Computed values

AuY₂ [No. 62] | r²SCAN | unscreened plasma energy of free electrons 2.36 eV | least unscreened plasma energy over polarisations 2.13 eV | lowest plasmon 12.73 eV | plasmonic quality −ε1/ε2 at 633 nm 0.07 | sunlight absorbed by an opaque piece 49 % | daylight through a 10 nm film 30 %